First-principles data

Au4Zn(0001) slab [R-3m, no. 166], 11.4 Å film by DFT-HSE06 (remark: doubtful: it includes the strain energy of another functional's geometry) => E_surf 0.82 J/m^2
MgY2Rh3(10-10) slab [P-3m1, no. 164], 12.1 Å film by rev-vdW-DF2 (remark: doubtful: it includes the strain energy of another functional's geometry) => E_surf 1.73 J/m^2
Cu2CdSiSe3Te(010) slab [Cm, no. 8], 8.2 Å film by DFT-PBEsol => E_surf 0.48 J/m^2
L12 Pt3Sn(111) slab [Pm-3m, no. 221], 9.3 Å film by r²SCAN+SOC => E_surf 1.38 J/m^2